formula	system	method	remark	result
TiN(100) (clean surface)	reaction HfCl4 → HfCl3* + Cl* at a full inhibitor layer of butanal (bound by butanal → C4H7O* + ½ H2; 5.6 per nm²), less one molecule per cell,, 1.78 nm² periodic slab model	optB88-vdW//r2SCAN+rVV10	not checked against measurements; other bonds change too	reaction energy from the separated reactants to the adsorbed products -1.69 eV
SiH₃Cl_ad → SiH₃_ad + Cl_ad on IrSi (011) (Si-terminated, axes b < a < c)	-	RPBE//rev-vdW-DF2	not checked against measurements	reaction energy with each species adsorbed separately -1.52 eV